Calculated properties

[GGA-PBEsol] ordered HgS0.5Se0.25Te0.25 [Cm], (010) face, thickness t = 8.6 Å: calculated smallest direct gap = 0.670 eV
[HSE06@PBE] PbFCl-type BaFCl, (100) face, thickness t = 11.1 Å: calculated smallest direct gap = 6.185 eV